Computed values

Calculations on a (10-10) slab of Pt3GeBi5 (thickness t ≈ 11 Å (ordered-cell indices), As substitution at the outermost Bi sites) with PBEsol yield an electronic density of states near the Fermi level (within about 0.2 eV) of 0.527 states/eV per atom.
Calculations on hexagonal Sc3RhAl3Si2 in P-62m with r2SCAN yield an electronic density of states near the Fermi level (within about 0.2 eV) of 0.324 states/eV per atom.